DFT (r2SCAN) gives Ag5Al (Pmmn, no. 59) a minimum Ag–Ag interatomic distance of 2.82 Å and a shortest Ag–Al bond length of 2.86 Å.

DFT (r2SCAN) gives Ba2Ag3Zn4Sn (P-4m2, no. 115) a shortest Ag–Zn bond length of 2.66 Å, a shortest Zn–Sn bond length of 2.77 Å and a shortest Ba–Zn bond length of 3.54 Å.

DFT (r2SCAN) predicts that LaGdZr2O7 (Imma) has a shortest Zr–O bond length of 2.09 Å, a shortest Gd–O bond length of 2.26 Å and a shortest La–O bond length of 2.37 Å.

r2SCAN+rVV10 predicts that Cs2Li2SiS4 (P-1, no. 2) has a shortest Si–S bond length of 2.09 Å, a shortest Li–S bond length of 2.37 Å and a shortest Cs–S bond length of 3.40 Å.

DFT (r2SCAN) gives LaCu3Ga2 (Cmmm) a minimum Cu–Cu interatomic distance of 2.53 Å, a shortest Cu–Ga bond length of 2.60 Å and a shortest La–Cu bond length of 3.03 Å.

DFT (r2SCAN) gives Rb4ZnH6 (Cm, no. 8) a shortest Zn–H bond length of 1.65 Å and a shortest Rb–H bond length of 2.68 Å.

DFT (r2SCAN) gives RuPdGa2 (P4/mmm, no. 123) a shortest Pd–Ga bond length of 2.62 Å and a shortest Ru–Ga bond length of 2.62 Å.

DFT (r2SCAN) gives La6PdAg (I4/mmm, no. 139) a shortest La–Ag bond length of 3.24 Å, a shortest La–Pd bond length of 3.24 Å and a minimum La–La interatomic distance of 3.62 Å.

DFT (r2SCAN) gives MgHf (Pmmn, no. 59) a minimum Hf–Hf interatomic distance of 3.05 Å and a minimum Mg–Mg interatomic distance of 3.08 Å.

DFT (r2SCAN) predicts that BaAgGa6 (P4/mmm) has a minimum Ga–Ga interatomic distance of 2.58 Å, a shortest Ag–Ga bond length of 2.67 Å and a shortest Ba–Ga bond length of 3.49 Å.

r2SCAN+rVV10 gives Ni3Bi2Te2 (C2/m, no. 12) a shortest Ni–Te bond length of 2.45 Å and a shortest Ni–Bi bond length of 2.54 Å.

r2SCAN+rVV10 predicts that C6H4N2O2S (P21/c) has a shortest H–N bond length of 1.03 Å, a shortest C–H bond length of 1.08 Å, a shortest C–N bond length of 1.30 Å, a shortest C–O bond length of 1.36 Å and a shortest C–S bond length of 1.65 Å.

r2SCAN+rVV10 gives KAgSnBr6 (P-31c, no. 163) a shortest Sn–Br bond length of 2.63 Å, a shortest Ag–Br bond length of 2.85 Å and a shortest K–Br bond length of 3.21 Å.

DFT (r2SCAN) predicts that RhIn2 (P4/mmm, no. 123) has a shortest Rh–In bond length of 2.74 Å.

DFT (r2SCAN) gives Mo3CrRh4 (I4/mmm, no. 139) a shortest Cr–Rh bond length of 2.69 Å, a shortest Mo–Rh bond length of 2.69 Å and a minimum Mo–Mo interatomic distance of 2.72 Å.

r2SCAN+rVV10 gives K3PmCl6 (P21/c, no. 14) a shortest Pm–Cl bond length of 2.71 Å and a shortest K–Cl bond length of 3.02 Å.